DFT results

formula; space group; functional; remark; theoretical band gap E_g [eV]
BaBi2F12; P-1; r2SCAN+rVV10; -; 3.4
BaPr2ZnS5; I4/mcm; r2SCAN; 4f levels left out; 1.6
manganese(II) perrhenate; #12; r2SCAN+U+rVV10; -; 2.8
SbSiSe3; #148; r2SCAN+rVV10; -; 0.7
ThSrBr6; #51; r2SCAN+rVV10; -; 2.9
KLiMnO2; C2/m; r2SCAN+U; -; 2.5
Sr2ZnS3; Pnma; r2SCAN; -; 2.8
NbGd3O7; #2; r2SCAN; -; 3.2